[r2SCAN] Lu5Zr3Co16 (space group P-43m): mass per unit volume = 10.13 g/cm^3, E_hull (compound itself excluded from the hull) = 21 meV atom⁻¹, energy of cohesion = 4.97 eV/atom, density of states at the Fermi level = 0.91 per eV per atom
[r2SCAN] AgAlHg2Te4 (space group #82): mass per unit volume = 6.58 g/cm^3, E_hull (compound itself excluded from the hull) = 6 meV atom⁻¹, energy of cohesion = 2.37 eV/atom
[PBEsol] YCu2 (space group Imma): mass per unit volume = 6.98 g/cm^3, E_hull (compound itself excluded from the hull) = -19 meV atom⁻¹, density of states at the Fermi level = 0.58 per eV per atom
[r2SCAN] Cd2SnTe3 (space group #160): mass per unit volume = 5.76 g/cm^3, E_hull (compound itself excluded from the hull) = 30 meV atom⁻¹, energy of cohesion = 2.47 eV/atom
[r2SCAN] Ba2O6PbTl (space group #12): mass per unit volume = 8.20 g/cm^3, E_hull (compound itself excluded from the hull) = 83 meV atom⁻¹, energy of cohesion = 4.29 eV/atom, density of states at the Fermi level = 0.32 per eV per atom
[r2SCAN+rVV10] Cs4F10Na2O2Y2 (space group #71): mass per unit volume = 4.36 g/cm^3, energy of cohesion = 4.73 eV/atom
[r2SCAN] Be4Cu3Ni (space group #229): mass per unit volume = 6.34 g/cm^3, energy of cohesion = 4.13 eV/atom, density of states at the Fermi level = 0.322 per eV per atom
[r2SCAN] Sr2BiScO6 (space group P21/c): mass per unit volume = 6.31 g/cm^3, E_hull (compound itself excluded from the hull) = -57 meV atom⁻¹, energy of cohesion = 5.35 eV/atom